BaSr4O5 (No. 139)
functional: r²SCAN+rVV10
volumetric mass density: 5.28 g/cm^3
decomposition energy ΔEd (compound minus competing phases): 27 meV per atom
cohesive energy Ec: 5.40 eV per atom

Li2GaAlO4 (No. 7)
functional: r²SCAN+rVV10
volumetric mass density: 3.53 g/cm^3
decomposition energy ΔEd (compound minus competing phases): 14 meV per atom
cohesive energy Ec: 5.30 eV per atom

PdCu2H2 (I4/mmm)
functional: r2SCAN meta-GGA
volumetric mass density: 8.86 g/cm^3
cohesive energy Ec: 3.24 eV per atom
density of states at the Fermi level: 0.199 per eV per atom

Be3AlN3 (No. 160)
functional: r2SCAN meta-GGA
volumetric mass density: 2.90 g/cm^3
decomposition energy ΔEd (compound minus competing phases): 86 meV per atom
cohesive energy Ec: 5.44 eV per atom

LiAlCl4 (Pc)
functional: r²SCAN+rVV10
volumetric mass density: 1.96 g/cm^3
cohesive energy Ec: 3.72 eV per atom

Sn2Nb2O7 pyrochlore
functional: r2SCAN meta-GGA
volumetric mass density: 5.94 g/cm^3
decomposition energy ΔEd (compound minus competing phases): 144 meV per atom
cohesive energy Ec: 5.80 eV per atom

Bi4O7 (No. 4)
functional: r²SCAN+rVV10
volumetric mass density: 9.42 g/cm^3
decomposition energy ΔEd (compound minus competing phases): 22 meV per atom
cohesive energy Ec: 3.98 eV per atom

CaAgVO4 (Cmcm)
functional: r2SCAN meta-GGA
volumetric mass density: 4.48 g/cm^3
decomposition energy ΔEd (compound minus competing phases): -11 meV per atom
cohesive energy Ec: 5.41 eV per atom

LiSi2N3 (No. 36)
functional: r2SCAN meta-GGA
volumetric mass density: 3.00 g/cm^3
decomposition energy ΔEd (compound minus competing phases): -108 meV per atom
cohesive energy Ec: 5.54 eV per atom

YAgSe2 (No. 164)
functional: r²SCAN+rVV10
volumetric mass density: 6.21 g/cm^3
decomposition energy ΔEd (compound minus competing phases): 22 meV per atom
cohesive energy Ec: 4.64 eV per atom
experimental value: YAgSe2 (orthorhombic, AgErSe2 type, P212121): density = 5.79 g/cm³ (X-ray density)

Li2GeS2 (No. 11)
functional: r2SCAN meta-GGA
volumetric mass density: 2.51 g/cm^3
decomposition energy ΔEd (compound minus competing phases): 39 meV per atom
cohesive energy Ec: 3.64 eV per atom

AlTi4N5 (P4/nmm)
functional: r2SCAN meta-GGA
volumetric mass density: 5.17 g/cm^3
decomposition energy ΔEd (compound minus competing phases): 63 meV per atom
cohesive energy Ec: 6.44 eV per atom
density of states at the Fermi level: 0.31 per eV per atom